Computed values

Within DFT (PBE), Ga2In3P3As2 in Imm2 is found to have a ρ of 4.779 g/cm³, an avg. NN distance rNN of 2.484 Å, a lattice parameter a of 4.136 Å, a cell length b of 20.86 Å, a c lattice constant of 5.854 Å and an average In-site bond length (4 nearest neighbors) of 2.605 Å.